Simulation summary

When the etch step (*Ge)(*Si)(*SiH)GeH + HCl(g) → (*Si)(*SiH)GeHCl + *GeH (HCl breaking the Ge-Ge back bond) on Si0.5Ge0.5(100)-(2×1):H (one H per dimer atom) (at the Ge that starts bonded to H at 1.54, Si at 2.40, Si at 2.46 and Ge at 2.44 Å, whose 2.44 Å bond breaks, 1.22 nm² cell) is calculated with r²SCAN+rVV10 (remark: one random arrangement of the alloy), the dipole moment change Δμ_z per cell (z pointing out of the surface, after minus before the step, any volatile product removed) is -0.22 e Å.
When O interstitial near the interface between Al2O3 and Ga-terminated GaAs(001) (2.4 Å into the GaAs from interface 2, the lower cation-terminated (001) face of GaAs against Al2O3, bonded to 1 As + 1 Ga at charge 0, bonded to 4 Ga at charge -2) is calculated with TASK (remark: one site in one model; its depth differs with its charge; the same calculation in HSE06 missed its lab check), the (0/-2) charge transition level above the VBM of GaAs is 1.49 eV.
We ran r²SCAN+rVV10 on a gain peak (mostly the umbrella of CH3 bonded to In) in the infrared difference spectrum (after less before, reacting groups only, field normal to the surface, 20 cm-1 line width) of the step O-SiMe3* + InMe3 → O-InMe2* + SiMe4 (earlier: SiMe3(NMe2) binds at O-H and loses NMe2 as HNMe2) on hydroxylated α-cristobalite SiO2(101) (single silanols, 4.9 OH/nm²) (1.6 nm² cell) (remark: such values missed their lab check in r2SCAN+rVV10; the product may have lower forms) and found that its harmonic vibrational frequency is 1191 1/cm.
When an N atom (bonded to 3 Si at 1.74 to 1.79 Å; 2.7 Å from the defect's centre; 0.4 Å into the Si from the interface) at an N vacancy with added 2 F (charge 0; spin moment 1 μB; at the interface) in a stack of Si3N4-on-silicon system with (001) substrate orientation is calculated with HSE06 ΔSCF (remark: atoms' shifts narrowly missed their lab check; one small model of the interface; the mean of any spin-split line), the defect-induced shift in the N 1s binding energy of the same atom is 0.00 eV.